DFT results

| compound | space group | case | functional | remark | result |
|---|---|---|---|---|---|
| HfTiMoNi | P4mm | neutral Hf vacancy, 32-atom cell, from the pure elements | r2SCAN | - | E<sub>form</sub> 3.7 eV |
| InB<sub>4</sub>Sb<sub>5</sub> | Cm, #8 | germanium atom occupying a boron lattice site (site 2 of 2), site fraction 1/12 | HSE06 | - | mean density of states in a window of roughly ±0.4 eV centred on E<sub>F</sub> 0.121 states/eV per atom |
| CdZn2Se3 | Cc | I substituting for Se (site 3 of 3), 1 in 18 | LDA | doubtful: it includes the strain energy of another functional's geometry | substitution energy 1.3 eV |
| LaPt<sub>5</sub>Sb | P-1, #2 | neutral antimony antisite on the platinum site (site 1 of 5), 42-atom supercell | BEEF-vdW | - | mean density of states in a window of roughly ±0.4 eV centred on E<sub>F</sub> 0.442 states/eV per atom |
| CoPdAs<sub>6</sub> | C2/m, #12 | neutral arsenic vacancy (site 2 of 4), 32-atom supercell | HSE06 | - | mean density of states in a window of roughly ±0.4 eV centred on E<sub>F</sub> 0.240 states/eV per atom |
| MnCoGe | P6<sub>3</sub>/mmc, #194 | - | PET-OMat-S (machine-learned potential) | - | V/N 12 A^3/atom |
| B1 TaC | - | aluminum atom occupying a tantalum lattice site, 3.7% Al substitution | r²SCAN+SOC | - | mean density of states in a window of roughly ±0.4 eV centred on E<sub>F</sub> 0.285 states/eV per atom |
| RbHS | P21/m | (010) surface, 15.1 Å film | PBEsol | - | electron affinity χ 1.8 eV |